First-principles data

Crystal & Case & Method & Remark & Result \\
\hline
amorphous oxide of In and Ga in the atomic ratio 1:5 & Ga atom (bonded to 5 O at 1.80 to 2.08 Å), quenched, defect-free, sample ID 5 & HSE06 on r2SCAN geometries & such values missed their lab check; a learned potential made the glass & ⁷¹Ga quadrupole coupling C_Q (eQV_zz/h) -30.5 MHz \\
amorphous Ga2O3 & Ga atom (bonded to 5 O; 2.42 Å from the defect) at interstitial H (charge +1; as a hydroxyl; nearest metals Ga at 2.4 Å, Ga at 2.4 Å, Ga at 2.6 Å, Ga at 2.7 Å and Ga at 3.4 Å) & DFT-r2SCAN & such values missed their lab check; a learned potential made the glass & ⁷¹Ga quadrupole coupling C_Q (eQV_zz/h) 15.3 MHz; EFG asymmetry parameter η 0.16 \\
amorphous phase of In-Ga-Zn-O with 2:3:1 cation stoichiometry & Ga atom (bonded to 4 O; 3.55 Å from the defect) at an O vacancy holding one H (charge +1; as H on metal; the missing O was bonded to 2 In and 2 Ga; nearest metals Ga at 1.9 Å, In at 2.3 Å, Ga at 2.5 Å, In at 2.8 Å and Ga at 3.6 Å) & HSE06 on r2SCAN geometries & such values missed their lab check; a learned potential made the glass & ⁷¹Ga quadrupole coupling C_Q (eQV_zz/h) -18.2 MHz \\
amorphous InGaZnO4 & Ga atom (bonded to 5 O; 3.96 Å from the defect) at an O vacancy with one H 4.0 Å away (charge -1; as H on metal; the missing O was bonded to 1 In, 1 Ga and 1 Zn; the metals nearest to the vacant site are Ga at 1.4 Å, In at 1.7 Å, Zn at 2.2 Å, Zn at 3.3 Å and In at 3.5 Å) & DFT-r2SCAN & such values missed their lab check; a learned potential made the glass; metals trap two of the electrons, and in HSE06 such forms are almost never as stable as charge +1 & ⁷¹Ga quadrupole coupling C_Q (eQV_zz/h) -9.9 MHz; EFG asymmetry parameter η 0.41 \\
amorphous phase of In-Ga-Zn-O with 1:4:1 cation stoichiometry & Ga atom (bonded to 5 O; 2.37 Å from the defect) at interstitial H (charge -1; as a hydroxyl; nearest metals Ga at 2.4 Å, Zn at 2.5 Å, Ga at 2.8 Å, In at 2.8 Å and Zn at 3.0 Å) & LAK on r2SCAN geometries & such values missed their lab check; a learned potential made the glass; metals trap two of the electrons, and in HSE06 such forms are almost never as stable as charge +1 & ⁷¹Ga quadrupole coupling C_Q (eQV_zz/h) 15.5 MHz \\
amorphous oxide of In and Ga in the atomic ratio 1:2 & Ga atom (bonded to 5 O; to 4 O without the defect; 3.73 Å from the defect) at an O vacancy (charge +2; the missing O was bonded to 3 Ga; nearest metals Ga at 2.0 Å, Ga at 2.1 Å, Ga at 2.2 Å, In at 3.2 Å and Ga at 3.7 Å) & DFT-r2SCAN & such values missed their lab check; a learned potential made the glass; includes a lasting rearrangement of the glass & ⁷¹Ga quadrupole coupling C_Q (eQV_zz/h) 23.3 MHz; EFG asymmetry parameter η 0.71 \\
amorphous oxide of Ga and Zn in the atomic ratio 2:1 & Ga atom (bonded to 4 O and 1 H; to 4 O without the defect; 2.17 Å from the defect) at an O vacancy with one H 3.4 Å away (charge +1; as H on metal; the missing O was bonded to 2 Ga and 1 Zn; the metals nearest to the vacant site are Ga at 1.7 Å, Ga at 2.0 Å, Zn at 2.1 Å, Ga at 3.3 Å and Zn at 3.4 Å) & DFT-r2SCAN & such values missed their lab check; a learned potential made the glass & ⁷¹Ga quadrupole coupling C_Q (eQV_zz/h) 22.4 MHz; EFG asymmetry parameter η 0.65 \\
amorphous oxide of Ga and Zn in the atomic ratio 1:2 & Ga atom (bonded to 4 O at 1.79 to 1.89 Å), quenched, defect-free, sample ID 6 & DFT-r2SCAN & such values missed their lab check; a learned potential made the glass; the sign means little, as η is near 1 & ⁷¹Ga quadrupole coupling C_Q (eQV_zz/h) -18.2 MHz; EFG asymmetry parameter η 0.92 \\